Computed values

With DFT-r2SCAN, we obtain for CaRuC (space group P4/nmm, #129) a ΔHf of 0.01 eV atom⁻¹. Calculations on Sr3PbCu2O6 (space group P-1, #2) (P-1-ordered, unlike-pair fraction 39%) with SevenNet-l3i5 (machine-learned potential) yield a ΔHf of -1.78 eV atom⁻¹. Calculations on PbGe2SSe2 (space group Imm2) with r²SCAN+rVV10 (remark: doubtful: it includes the strain energy of another functional's geometry) yield a ΔHf of -0.32 eV atom⁻¹. Calculations on CdCuZn2O4 (space group P2/m, #10) with DFT-PBEsol yield a ΔHf of -0.98 eV atom⁻¹. With r²SCAN+rVV10, we obtain for PbSi4O9 (space group C2, #5) a ΔHf of -2.78 eV atom⁻¹. With DFT-PBEsol, we obtain for PbCoF4 (space group C2/m, #12) a ΔHf of -1.91 eV atom⁻¹. Calculations on yttrium monocarbide (space group P63/mmc, #194) with DFT-HSE06 yield a ΔHf of 0.37 eV atom⁻¹. With DFT-PBEsol, we obtain for Sn3Sb2Se3Te3 (space group C2/m, #12) a ΔHf of -0.22 eV atom⁻¹. Calculations on TaS2H (space group R3m, #160) with DFT-r2SCAN (remark: doubtful: it includes the strain energy of another functional's geometry) yield a ΔHf of -1.01 eV atom⁻¹. With DFT-r2SCAN, we obtain for Ag3Sn2Sb (space group P4/mmm, #123) a ΔHf of 0.18 eV atom⁻¹. With PET-OMAD-S (machine-learned potential), we obtain for Mg3HgZn2S6 (space group Cm) a ΔHf of -1.01 eV atom⁻¹. With PET-OMat-S (machine-learned potential), we obtain for Co2InGe (space group Fm-3m, #225) a ΔHf of 0.10 eV atom⁻¹. Calculations on Nb4Al (space group Fmmm) with DFT-PBEsol yield a ΔHf of -0.10 eV atom⁻¹. Calculations on Mo2Co5Ni (space group Amm2, #38) with DFT-r2SCAN (remark: doubtful: it includes the strain energy of another functional's geometry) yield a ΔHf of 0.09 eV atom⁻¹. Calculations on Mg6GaAl (space group P4/mmm, #123) with DFT-PBEsol yield a ΔHf of -0.04 eV atom⁻¹. With DFT-HSE06, we obtain for C14H14NiO16 (space group P-1, #2) (remark: doubtful: it includes the strain energy of another functional's geometry) a ΔHf of -0.78 eV atom⁻¹. With DFT-r2SCAN, we obtain for Pt3Fe4 (space group R3, #146) a ΔHf of -0.22 eV atom⁻¹. Calculations on Mn3STe2 (space group P3m1, #156) with DFT-HSE06 (remark: doubtful: it includes the strain energy of another functional's geometry) yield a ΔHf of -0.77 eV atom⁻¹. Calculations on ScIrCo2 (space group P4/mmm, #123) with MACE-MPA-0 (machine-learned potential) yield a ΔHf of -0.27 eV atom⁻¹. With DFT-r2SCAN, we obtain for KHf2PbS6 (space group C2/c) a ΔHf of -1.36 eV atom⁻¹. Calculations on MgSn2As2 (space group R-3m, #166) with OFR2 yield a ΔHf of -0.25 eV atom⁻¹. Calculations on Cu2Ag6In (space group Immm, #71) with DFT-PBEsol yield a ΔHf of 0.04 eV atom⁻¹. Calculations on Ag9Cu (space group Pmmm, #47) with DFT-PBEsol yield a ΔHf of 0.03 eV atom⁻¹. Calculations on La2Cd2Ge (space group Cmcm, #63) with DFT-r2SCAN yield a ΔHf of -0.58 eV atom⁻¹.